Simulation summary

| Compound | Symmetry | Case | Functional | Remark | Result |
|---|---|---|---|---|---|
| C | Fmmm | boron substitutional, sublattice concentration 1/48 | LDA | - | calculated HOMO-LUMO gap 0.000 eV |
| In3PAs2 | P3m1 | neutral phosphorus-on-indium antisite defect (next to 4 As), 24-atom supercell | PBE | - | calculated HOMO-LUMO gap 0.000 eV |
| Cd3S2Te | P3m1 | bismuth replacing tellurium, -3% biaxial strain in the (0001) plane (indexed on the ordered cell), 1 in 4 | HSE06 | - | calculated HOMO-LUMO gap 0.000 eV |
| ordered Hf0.5Zr0.5O2 | P-4m2 | nitrogen replacing oxygen (10-fold site), with 12.5% nitrogen | HSE06@PBE | - | calculated HOMO-LUMO gap 1.859 eV; total magnetization of the cell 1 μB; largest local spin magnetic moment μ_spin 0.265 μB |
| Ge9Si | R3m | Sb substituting for Ge (site 4 of 9), 1 in 36 | LDA | - | calculated HOMO-LUMO gap 0.000 eV |
| Hg3STe2 | P3m1 | - | HSE06 | - | calculated HOMO-LUMO gap 0.000 eV |
| ordered In0.25Ga0.75Sb | P-43m | tin replacing gallium, sublattice concentration 1/12 | PBEsol | - | calculated HOMO-LUMO gap 0.000 eV |
| WMoS3Te | P3m1 | Sb substituting for W, under -1.5% of biaxial strain in the (0001) plane (on the ordered crystal's own axes), 1 in 4 | PBE+D3(BJ) | - | calculated HOMO-LUMO gap 0.000 eV |
| HgS | P6_3mc | arsenic replacing sulfur (site 1 of 3), sublattice concentration 1/18 | PBE | doubtful: the moment doesn't fit the electron count, so bands are partly filled on this k-mesh | calculated HOMO-LUMO gap 0.000 eV |
| diamond cubic Si | Fd-3m | C substituting for Si, 6.25% C | GFN1-xTB (tight binding) | - | calculated HOMO-LUMO gap 0.000 eV |
| AlCuRu | F-43m | tin replacing aluminum, sublattice concentration 1/8 | mBJ | - | calculated HOMO-LUMO gap 0.000 eV |
| Hg2SSe | P3m1 | neutral O interstitial, 36-atom cell | WC | - | calculated HOMO-LUMO gap 0.000 eV |
| Ga3AlN2P2 | P3m1 | C substituting for N (next to 3 Al and 1 Ga), 1 in 8 | HSE06 | - | calculated HOMO-LUMO gap 0.000 eV |
| Ca2AsCl | P3m1 | neutral calcium vacancy defect (4-fold site), (0001) biaxial strain ε = +1.5% (indexed on the ordered crystal's axes), 36 atoms per cell | HSEsol | - | calculated HOMO-LUMO gap 0.839 eV; largest local spin magnetic moment μ_spin 0.244 μB |
| ordered Zr0.5Ti0.5S2 | P-3m1 | neutral zirconium vacancy defect, 24-atom supercell | LDA | doubtful: the moment doesn't fit the electron count, so bands are partly filled on this k-mesh | calculated HOMO-LUMO gap 0.000 eV |
| ZnCu2GeTe4 | I-42m | indium replacing zinc, sublattice concentration 1/4 | PBE+D3(BJ) | - | calculated HOMO-LUMO gap 0.000 eV |
| ordered InSb0.25As0.75 | P-43m | tellurium replacing antimony, sublattice concentration 1/4 | PBE+D3(BJ) | - | calculated HOMO-LUMO gap 0.000 eV |
| Al3Ga3AsSb5 | P1 | neutral arsenic-on-gallium antisite defect (next to 1 As and 3 Sb), 24-atom supercell | PBEsol | - | calculated HOMO-LUMO gap 0.000 eV |
| SnTi2S6 | P-3m1 | Bi substituting for S (site 1 of 3), 4.17% Bi | LDA | - | calculated HOMO-LUMO gap 0.000 eV |
| kesterite SnZnCu2Se4 | I-4 | silicon replacing tin, sublattice concentration 1/4 | PBEsol | - | calculated HOMO-LUMO gap 0.000 eV |
| SnNaP | P6_3mc | aluminum replacing tin, sublattice concentration 1/8 | PBE | - | calculated HOMO-LUMO gap 0.000 eV |
| In3Ga2AlAs6 | Cm | neutral O interstitial, 36-atom cell | PBE | - | calculated HOMO-LUMO gap 0.022 eV |
| ordered In0.75Ga0.25N | P-43m | - | PBEsol | - | calculated HOMO-LUMO gap 0.000 eV |
| Al6Sb5As | Pm | neutral As-on-Al antisite (site 2 of 6), 24-atom cell | PBEsol | - | calculated HOMO-LUMO gap 0.000 eV |